| crystal | space group | system | theory | density-of-states mass of the electrons in HSE06 [mₑ] |
|---|---|---|---|---|
| pyrochlore scandium digermanate | - | carriers: electrons | HSE06 with spin-orbit coupling where it matters, at 300 K | 5.89 |
| CaAl3BO7 | C2, monoclinic | - | HSE06 with spin-orbit coupling where it matters, at 300 K | 0.47 |
| BeGeN2 | Pmc21 | - | HSE06 with spin-orbit coupling where it matters, at 300 K | 0.31 |
| SrB4O7 (strontium tetraborate) | Pmn21, orthorhombic | - | HSE06 with spin-orbit coupling where it matters, at 300 K | 1.19 |